Computed values

When a (001) BaTiO3/BaZrO3 perovskite SL (repeating sequence of 2 then 2 cation planes, unstressed cell) is calculated with HSE06 on r²SCAN+rVV10 geometries (remark: not checked against measurements), the energy relative to 0.5 perovskite BaTiO3 + 0.5 perovskite BaZrO3 is 18.9 meV per formula unit.